Calculations on a shorted PbZr0.5Ti0.5O3-based FeCAP (P4mm phase, (001) orientation) with Al(001) electrodes (16 cation planes thick, ending in (Zr,Ti)O2 below and PbO above, ordered alloy, fcc Al strained to fit the film, abrupt single-domain model, polarized away from the top interface, planes counted from the interface that the polarization points away from) with r2SCAN+rVV10 (remark: not checked against measurements) yield a g(E_F) for cation layer 13 of 0.00020 per eV per cation, a g(E_F) for cation layer 14 of 0.0020 per eV per cation, a g(E_F) for cation layer 15 of 0.012 per eV per cation and a g(E_F) for cation layer 16 of 0.15 per eV per cation.